Calculated properties

Calculations on Ag-for-N substitution in a suspended h-BN monolayer with rev-vdW-DF2 (remark: not checked against measurements) yield a formation energy when neutral (from fcc Ag and N2 gas) of 8.27 eV.

With rev-vdW-DF2, we obtain for C on Se's site beside a vacancy of Se across the layer in free-standing monolayer 2H-MoSe2 (remark: not checked against measurements) a formation energy when neutral (from graphite and solid Se) of 4.59 eV.

With HSE06 hybrid DFT, we obtain for a single Ga atom adsorbed on a suspended 2H-WSe$_2$ monolayer (remark: not checked against measurements) a neutral defect formation energy relative to bulk Ga of 2.04 eV.

With r2SCAN+rVV10, we obtain for free-standing 1T-PtSe$_2$ monolayer with Hf at the Pt site (remark: a lower bound, as the guest's own compounds aren't counted; not checked against measurements) an E$_{form}$ (neutral, Pt-rich, hcp Hf reservoir) of -2.81 eV and an E$_{form}$ (neutral, Se-rich, hcp Hf reservoir) of -3.87 eV.